formula	theory	remark	log10 of the forward rate constant in s⁻¹ at 200 °C	log10 of the forward rate constant in s⁻¹ at 300 °C	log10 of the forward rate constant in s⁻¹ at 400 °C	lg(k_rev/s⁻¹) at 300 °C, site-normalised, unit coverages
*Ru(CH₃) → *Ru(CH₂) + *H over Ru(0001)	harmonic transition-state theory on r2SCAN+rVV10//rev-vdW-DF2	the same calculation in rev-vdW-DF2 missed its lab check on barriers	7.5	8.2	8.7	7.5